BaLaRu$_2$Ge$_2$ (P4mm, no. 99), Pt$_\text{Ru}$, 1 in every 8 substituted; r2SCAN+rVV10; substitution energy -0.77 eV
HfNi2Si2 (I4/mmm), Ag substituting for Hf, 1 in 5; GGA-PBEsol; substitution energy 3.63 eV
PtSi2 (Pnnm), Al substituting for Si, 1 in 16; r2SCAN-L; substitution energy -0.12 eV
Fe5Al8 (I-43m), Mo substituting for Al (12-fold site), 1 in 16; GGA-PBEsol; substitution energy 1.63 eV
PdHgRh$_2$O$_6$ (Cmmm, no. 65), P$_\text{O}$ (2-fold site), 1 in every 18 substituted; GGA-PBEsol; substitution energy 1.75 eV
CaLaFe$_2$O$_6$ (Pmn2$_1$, no. 31), Sc$_\text{La}$, 1 in every 4 substituted; GGA-PBEsol (remark: doubtful); substitution energy 1.32 eV
Ag$_3$NO$_3$Se (R3c, no. 161), Bi$_\text{Se}$, 1 in every 4 substituted; GGA-PBEsol; substitution energy 1.10 eV
Cd3Zn2Se2Te3 (Cm), In substituting for Cd (next to 4 Se), 1 in 9; r2SCAN+D4 (remark: doubtful: it includes the strain energy of another functional's geometry); substitution energy 1.02 eV